Calculated properties

* thermal ALD NiSi grown on (010) NiSi terminated by both Ni and Si (b < a < c) with Ni(Me-amd)2 and SiH$_4$ dosed in that order, doses: 10 Pa for 2 s then 100 Pa for 10 s, with 5 s purges, Me-amd: N,N'-dimethylacetamidinate: a mean-field microkinetic model on r2SCAN+rVV10//rev-vdW-DF2 (worse than guessing on published processes) (remark: this model missed its lab check; growth from the precursor alone may be false; the precursor already loosens a ligand as it lands; the model has no sink for the precursor's carbon, so any that stays limits growth; saturation is unsure, as dense layers rebuild the surface; self-limited growth, off the film's composition, with solid Si3N4 favoured) net Ni growth per cycle (100 °C) 0.37 atoms/nm², net Si growth per cycle (100 °C) 0.74 atoms/nm²
* thermal ALD of Ni on Ni(111) from Ni(iPr-dad)2, then chd, doses: 10 Pa for 2 s then 100 Pa for 10 s, with 5 s purges, chd: 1,3-cyclohexadiene, iPr-dad: 1,4-diisopropyl-1,4-diazabutadiene: a mean-field microkinetic model on optB88-vdW//rev-vdW-DF2 (worse than guessing on published processes) (remark: this model missed its lab check; the model has no sink for the precursor's carbon, so any that stays limits growth; self-limited growth, with solid C favoured) net Ni growth per cycle (300 °C) 0.73 atoms/nm²
* thermal ALD of NiSi2 on Si-terminated NiSi2(111) from Ni(EtCp)2, then SiH4, doses: 10 Pa for 2 s then 100 Pa for 10 s, with 5 s purges: a mean-field microkinetic model on optB88-vdW//rev-vdW-DF2 (worse than guessing on published processes) (remark: this model missed its lab check; growth from the precursor alone may be false; the model has no sink for the precursor's carbon, so any that stays limits growth; saturation is unsure, as dense layers rebuild the surface; unlimited, CVD-like growth from an endless supply of gas, off the film's composition) net Ni growth per cycle (200 °C) 7.1 atoms/nm², net Si growth per cycle (200 °C) 0.059 atoms/nm², net Ni growth per cycle (400 °C) 2000 atoms/nm², net Si growth per cycle (400 °C) 8.4 atoms/nm²